Computed values

* Ti-site co-substituted BaTiO3 perovskite (1 Al + 1 Nb, 8-f.u. cell), zero-stress geometry with Cm symmetry, lowest-energy atomic arrangement found, axes chosen so that apc ≤ bpc ≤ cpc: PBEsol on r2SCAN+rVV10 geometries (remark: not checked against measurements) mean Born effective charge of Ba along a 2.78 e, mean Born effective charge of Ba along b 2.78 e, mean Born effective charge of Ba along c 2.82 e, mean Born effective charge of Ti along a 6.27 e, mean Born effective charge of Ti along b 6.27 e, mean Born effective charge of Ti along c 6.25 e
* Ba-site co-substituted BaZrO3 perovskite (1 La + 1 Li, 8-f.u. cell), configuration: lowest-energy found, stress: none, space group: Pm, axes: pseudocubic (a ≤ b ≤ c): PBEsol on r2SCAN+rVV10 geometries (remark: not checked against measurements) mean Born effective charge of Ba along a 2.66 e, mean Born effective charge of Ba along b 2.69 e, mean Born effective charge of Ba along c 2.77 e, mean Born effective charge of Li along a 1.18 e, mean Born effective charge of Li along b 1.14 e, mean Born effective charge of Li along c 1.02 e
* Ba4Hf3O10 in the Ruddlesden-Popper structure, film orientation: (001), biaxial strain: +2%, space group: I4/mmm, axes: ideal Ruddlesden-Popper cell with a ≤ b: PBEsol on r2SCAN+rVV10 geometries (remark: not checked against measurements; functionals give different space groups) mean Born effective charge of Ba along a 2.64 e, mean Born effective charge of Ba along b 2.64 e, mean Born effective charge of Ba along c 2.89 e, mean Born effective charge of Hf along a 5.68 e, mean Born effective charge of Hf along b 5.68 e, mean Born effective charge of Hf along c 5.68 e